{"formula": "gaseous MoO2(acac)", "case": "name: (acetylacetonato)dioxomolybdenum", "xc": "ωB97M-V//ωB97X-D3(BJ)", "remark": "not checked against measurements; a ground state's spin is unsure", "adiabatic electron affinity [eV]": 1.30, "anion vertical detachment energy [eV]": 1.60}
{"formula": "gaseous CH3CH2CH2CH2S", "xc": "ωB97M-V//ωB97X-D3(BJ)", "remark": "not checked against measurements", "adiabatic electron affinity [eV]": 1.93}
{"formula": "gaseous Si(iPr)F3", "case": "name: trifluoro(isopropyl)silane", "xc": "CCSD(T)//ωB97X-D3(BJ)", "remark": "the ion is at best metastable; a dipole-bound anion wouldn't show in this basis", "adiabatic electron affinity [eV]": -0.97}
{"formula": "gaseous IrOBr", "case": "name: bromooxoiridium", "xc": "ωB97M-V//ωB97X-D3(BJ)", "remark": "not checked against measurements; a ground state's spin is unsure", "adiabatic electron affinity [eV]": 2.73}
{"formula": "gaseous Ni(NH2)", "case": "name: amidonickel", "xc": "ωB97M-V//ωB97X-D3(BJ)", "remark": "not checked against measurements; a ground state's spin is unsure", "adiabatic electron affinity [eV]": 0.69, "anion vertical detachment energy [eV]": 0.75}
{"formula": "gaseous TiCpF", "case": "name: (cyclopentadienyl)fluorotitanium", "xc": "B2GP-PLYP-D3(BJ)//ωB97X-D3(BJ)", "remark": "not checked against measurements; a ground state's spin is unsure", "adiabatic electron affinity [eV]": 0.30, "anion vertical detachment energy [eV]": 0.30}
{"formula": "gaseous GaMe2(NEtMe)", "case": "name: (ethylmethylamido)dimethylgallium", "xc": "r²SCAN-D4//ωB97X-D3(BJ)", "remark": "not checked against measurements; the ion is at best metastable", "adiabatic electron affinity [eV]": -0.05, "anion vertical detachment energy [eV]": 0.68}
{"formula": "gaseous Ge(iPr)Cl2", "case": "name: dichloro(isopropyl)germanium", "xc": "ωB97M-V//ωB97X-D3(BJ)", "remark": "not checked against measurements", "adiabatic electron affinity [eV]": 2.89}
{"formula": "gaseous AsMe(SMe)", "case": "name: (methanethiolato)(methyl)arsenic", "xc": "ωB97M-V//ωB97X-D3(BJ)", "remark": "not checked against measurements", "adiabatic electron affinity [eV]": 1.13}
{"formula": "gaseous Rh(cod)", "case": "name: (1,5-cyclooctadiene)rhodium", "xc": "ωB97M-V//ωB97X-D3(BJ)", "remark": "not checked against measurements; a ground state's spin is unsure", "adiabatic electron affinity [eV]": 0.02, "anion vertical detachment energy [eV]": 0.34}
{"formula": "gaseous HfCp(NH2)3", "case": "name: triamido(cyclopentadienyl)hafnium", "xc": "ωB97M-V//ωB97X-D3(BJ)", "remark": "not checked against measurements; the ion is at best metastable", "adiabatic electron affinity [eV]": -0.84, "anion vertical detachment energy [eV]": 0.31}
{"formula": "gaseous Ti(NH2)2(NMe2)", "case": "name: diamido(dimethylamido)titanium", "xc": "PBE0-D3(BJ)//ωB97X-D3(BJ)", "remark": "not checked against measurements; a ground state's spin is unsure; the ion is at best metastable", "adiabatic electron affinity [eV]": -0.17, "anion vertical detachment energy [eV]": 0.19}
{"formula": "gaseous SiF2Br2", "case": "name: dibromodifluorosilane", "xc": "CCSD(T)//ωB97X-D3(BJ)", "remark": "not checked against measurements", "adiabatic electron affinity [eV]": 0.81, "anion vertical detachment energy [eV]": 2.77}
{"formula": "gaseous ZrCpCl2", "case": "name: dichloro(cyclopentadienyl)zirconium", "xc": "ωB97M-V//ωB97X-D3(BJ)", "remark": "not checked against measurements; a ground state's spin is unsure", "adiabatic electron affinity [eV]": 0.92, "anion vertical detachment energy [eV]": 1.13}
{"formula": "gaseous SiMeCl2", "case": "name: dichloro(methyl)silicon", "xc": "ωB97M-V//ωB97X-D3(BJ)", "adiabatic electron affinity [eV]": 2.29}
{"formula": "gaseous ZnEt2(OH2)", "case": "name: aquadiethylzinc", "xc": "r²SCAN-D4//ωB97X-D3(BJ)", "remark": "not checked against measurements; the ion is at best metastable; a dipole-bound anion wouldn't show in this basis", "adiabatic electron affinity (the anion is in loosely held pieces) [eV]": -0.22}
{"formula": "gaseous Zn(OH)(iPr-amd)", "case": "name: (N,N'-diisopropylacetamidinato)(hydroxo)zinc", "xc": "PBE0-D3(BJ)//ωB97X-D3(BJ)", "remark": "not checked against measurements; the ion is at best metastable; a dipole-bound anion wouldn't show in this basis", "adiabatic electron affinity [eV]": -0.18}
{"formula": "gaseous CHF2Br", "case": "name: bromodifluoromethane", "xc": "ωB97M-V//ωB97X-D3(BJ)", "remark": "not checked against measurements", "adiabatic electron affinity (the anion is in loosely held pieces) [eV]": 0.80}
{"formula": "gaseous AlH2(iBu)", "case": "name: dihydrido(isobutyl)aluminium", "xc": "ωB97M-V//ωB97X-D3(BJ)", "remark": "not checked against measurements", "adiabatic electron affinity [eV]": 0.12, "anion vertical detachment energy [eV]": 0.78}
{"formula": "gaseous GeCl(OH2)", "case": "name: aquachlorogermanium", "xc": "ωB97M-V//ωB97X-D3(BJ)", "remark": "not checked against measurements", "adiabatic electron affinity (the anion is in loosely held pieces) [eV]": 1.21}
{"formula": "gaseous Mn(OAc)2", "case": "name: bis(acetato)manganese", "xc": "r²SCAN-D4//ωB97X-D3(BJ)", "remark": "not checked against measurements; a ground state's spin is unsure", "adiabatic electron affinity [eV]": 0.40, "anion vertical detachment energy [eV]": 1.56}
{"formula": "gaseous TeH(vinyl)", "case": "name: hydrido(vinyl)tellurium", "xc": "ωB97M-V//ωB97X-D3(BJ)", "remark": "not checked against measurements; the ion is at best metastable", "adiabatic electron affinity [eV]": -0.32, "anion vertical detachment energy [eV]": 1.14}
{"formula": "gaseous GaEt3", "case": "name: triethylgallium (TEGa)", "xc": "PBE0-D3(BJ)//ωB97X-D3(BJ)", "remark": "not checked against measurements; the ion is at best metastable", "adiabatic electron affinity [eV]": -0.02, "anion vertical detachment energy [eV]": 0.72}
{"formula": "gaseous GeMe3(StBu)", "case": "name: (tert-butanethiolato)trimethylgermane", "xc": "r²SCAN-D4//ωB97X-D3(BJ)", "remark": "not checked against measurements; the ion is at best metastable", "adiabatic electron affinity [eV]": -0.44, "anion vertical detachment energy [eV]": 1.17}